{"compound": "Ba2Zn2SiGa", "space_group": "P-6m2", "method": "PET-MAD-S 1.6 (machine-learned potential)", "remark": "without LO-TO splitting", "maximum zone-center phonon frequency (no LO-TO splitting) [cm-1]": 246}
{"compound": "SrPbCl4 (strontium lead chloride)", "space_group": "P4/mmm", "system": "same cell size and shape as BaPbCl4", "method": "DFT-LDA", "remark": "without LO-TO splitting", "maximum zone-center phonon frequency (no LO-TO splitting) [cm-1]": 196}